Ti5Ru (space group P6_3/mmc), (10-10)-oriented surface, 4.7 Å thick film
functional: r2SCAN
DOS near E_F (about ±0.2 eV): 1.222 states/eV per atom

PuMn2Si2 (space group I4/mmm), (100) surface, 5.7 Å film
functional: LDA
DOS near E_F (about ±0.2 eV): 2.347 states/eV per atom
spin polarisation of the electronic states near the Fermi level: 63.57 %
maximum atom-resolved spin moment: 4.868 μB